When BiAlTeO6 [P312, trigonal] is calculated with a fit to the RPA's screening (on r²SCAN's bands), the inverse range of the screening is 1.38 Å⁻¹.